Computed values

rev-vdW-DF2//r2SCAN+rVV10 gives the reaction GeH4(g) → GeH3* + H* (dissociative adsorption; GeH3 goes to the Si atom and H to the As atom) at the two atoms of one dimer (bare Si and bare As) on unpassivated, adsorbate-free Si(001) surface, 2×1 (2.36 nm² simulation cell) (remark: r2SCAN+rVV10 missed its lab check on barriers; a lower path may exist; other bonds change too; the product isn't quite the equation's) a reverse barrier of 0.53 eV.
rev-vdW-DF2 gives the reaction Co(CO)(NO)* → Co(CO)* + NO* on Co/Si-terminated CoSi2(110) a Co-N distance in the transition state (breaking bond) of 2.64 Å, a magnitude of the transition state's imaginary frequency (rigid slab) of 146 cm-1, a net Bader charge on the adsorbate in the transition state of -1.67 e and a zero-point correction to the forward barrier of -0.01 eV.